{"formula": "CuCo3Te4", "sg": "No. 10", "xc": "GGA-PBE", "average distance from the Cu site to its 8 nearest neighbors [Å]": 2.732}